r2SCAN+SOC predicts that Al4Pt2MoTa in Pmmm, orthorhombic has a heat of formation of -0.52 eV per atom. PET-MAD-S 1.6 (machine-learned potential) predicts that In2Na2S3Se in C2, monoclinic has a heat of formation of -1.07 eV per atom. RPA@r2SCAN predicts that Zn2SrP2 in P-3m1, trigonal has a heat of formation of -0.83 eV per atom. HSE06 predicts that ZnCu2SiSe2Te2 in C2, monoclinic (remark: doubtful: it includes the strain energy of another functional's geometry) has a heat of formation of -0.41 eV per atom. PBEsol gives Sc2SbAsSe6 in Pm, monoclinic a heat of formation of -0.92 eV per atom. r²SCAN gives AlAgZr2 in P4/mmm, tetragonal a heat of formation of -0.29 eV per atom. PBEsol gives C54 TiGe2 in Fddd a heat of formation of -0.52 eV per atom. PBEsol gives Al2In3P3As2 in R3m, rhombohedral a heat of formation of -0.30 eV per atom. LDA gives SnAl2SrSi in I4mm, tetragonal a heat of formation of -0.29 eV per atom. HSE06 gives ZnPd5Nb in P4/mmm, tetragonal a heat of formation of -0.53 eV per atom. PET-OMat-S (machine-learned potential) predicts that Sn2V5Zr in P-4m2, tetragonal has a heat of formation of -0.04 eV per atom. r2SCAN+SOC predicts that beta-MoSi2 has a heat of formation of -0.44 eV per atom. Experimentally, MoSi2 (I4/mmm) has a formation enthalpy of -31.48 kcal/mol, or -0.455 eV/atom (298 K). MACE-MPA-0 (machine-learned potential) predicts that NaKCsP in P-3m1, trigonal has a heat of formation of -0.26 eV per atom. HSE06 predicts that NbRb3O4 in I4/mmm, tetragonal has a heat of formation of -1.56 eV per atom. PET-OMat-S (machine-learned potential) predicts that SrLi2Te2 in P-3m1, trigonal has a heat of formation of -1.33 eV per atom. r²SCAN predicts that LuPt3B in P4mm has a heat of formation of -0.98 eV per atom.